K2LiPdF6 (space group #139) / r²SCAN shifted to the HSE06 gap / refractive index in the long-wavelength limit 1.60 / clamped-ion dielectric permittivity ε(∞) 2.55 / index of refraction at 589 nm 1.63 / Δn(λ → ∞) 0.032 / double refraction for 589 nm light 0.027 / energy at which direct absorption first reaches 1 per micrometre 3.30 eV